First-principles data

Calculations on a copper–indium defect pair (Cu_i–In_Hf) in monoclinic HfO2 in #14 (charge -1, spin 1/2, about C1 symmetry, nucleus: Hf with 7 O at 2.08 to 2.30 Å and 1 Cu at 2.58 Å, 2.58 Å from the atom with the most spin) with DD-PBE0 on HSE06 geometries (remark: this charge is never the stable one) yield a local spin population from Voronoi analysis of 0.165 electrons.